Calculated properties

compound  case  method  remark  result
bare CoSi2(111), ending in a Si-Co-Si trilayer  ordered monolayer of the thiol C18H38S (R-SH → RS* + ½ H2, R = octadecyl), 5.47 × 10¹⁴ molecules/cm², 2 per cell  rev-vdW-DF2  not checked against measurements  reaction energy per molecule relative to the uncoated surface and gas-phase molecules (negative = favorable) -1.43 eV; reaction energy per unit area relative to the uncoated surface and gas-phase molecules (negative = favorable) -7.8 eV/nm²; WF of the uncoated surface 5.30 eV
regular Si-Si bond with added 2 F near the interface of SiO2 on relaxed Si0.5Ge0.5(001)  0.7 Å from interface 2 on the Si0.5Ge0.5 side  r²SCAN  one site in one model; shallow levels aren't counted  charge state with the lowest formation energy at every Fermi level in the Si0.5Ge0.5 gap 0.00 e